Computed values

optB88-vdW//rev-vdW-DF2 gives CH₃C(O)NCH_ads on cobalt (0001) (remark: the same calculation in rev-vdW-DF2 missed its lab check) a formation energy ΔEf with respect to gaseous CH₄, NH₃, H₂O and H₂ of 3.16 eV.
optB88-vdW//rev-vdW-DF2 gives Ru(C2H5)Cp(CO) adsorbed on Ru(0001) (remark: the same calculation in rev-vdW-DF2 missed its lab check; some starts fell apart, so it may be short-lived) a formation energy referenced to solid Ru and gas-phase CH₄, H₂O and H₂ of 7.06 eV.
optB88-vdW//rev-vdW-DF2 gives H adatom on Mo(110) precovered with 8.0 N atoms per nm² (periodic surface cell of 1.12 square nanometres) (remark: the same calculation in rev-vdW-DF2 missed its lab check on clean surfaces) a formation energy relative to H₂(g) of -0.26 eV and a ΔE_ads relative to the clean surface (positive = weaker adsorption) of 0.41 eV.
rev-vdW-DF2 gives BN_ads on iridium (111) (remark: this method missed its lab check) a formation energy E_f with respect to gaseous BH₃, NH₃ and H₂ of -0.58 eV.
r²SCAN predicts that O interstitial in low-density amorphous InGaZnO₄ (5.53 g/cm³) (at a site where it rests at charge 0 as a peroxide ion, with O bonded to Zn at 1.89 Å, In at 2.10 Å, and O bonded to Ga at 1.88 Å, Zn at 2.13 Å, Fermi level at the conduction band minimum, against ½O2) (remark: a learned potential made the glass; not checked against measurements, and a related check on crystals missed; a single hole may be bound too weakly; one site in one model; includes a lasting rearrangement of the glass) has an E_form, charge state -1 of 0.36 eV.
optB88-vdW//rev-vdW-DF2 predicts that nitrogen adatom on NH-precovered rhodium (111) (4.0 × 10¹⁴ NH per cm²) (periodic surface cell of 1.01 square nanometres) (remark: the same calculation in rev-vdW-DF2 missed its lab check on clean surfaces) has a ΔE_form (ref. NH₃(g) and H₂(g)) of 0.48 eV and a ΔE_ads relative to the clean surface (positive = weaker adsorption) of 0.12 eV.
rev-vdW-DF2 gives SiH₃SiHSiH₃ adsorption on Si-terminated MnP-type RhSi(011), axes ordered b < a < c (remark: this method missed its lab check; an adsorbate has partly split) a ΔE_form (ref. SiH₄(g) and H₂(g)) of -1.84 eV.
rev-vdW-DF2 gives star-C4 adsorbed on Si-terminated CoSi2(111) (star-C4: three bare carbon atoms around a fourth) (remark: this method missed its lab check) a ΔE_form (ref. CH₄(g) and H₂(g)) of 9.02 eV.
RPBE//rev-vdW-DF2 predicts that WO₂(CH₃)Cl_ads on tungsten (110) (remark: the same calculation in rev-vdW-DF2 missed its lab check; some starts fell apart, so it may be short-lived) has a formation energy referenced to solid W and gas-phase CH₄, HCl, H₂O and H₂ of -2.02 eV.
r²SCAN+rVV10//rev-vdW-DF2 predicts that AlFI on the mixed aluminum/rhodium-terminated RhAl (110) surface (remark: the same calculation in rev-vdW-DF2 missed its lab check; a pose with a barely broken bond is lower; some starts fell apart, so it may be short-lived) has a formation energy referenced to solid Al and gas-phase HF, HI and H₂ of -4.46 eV.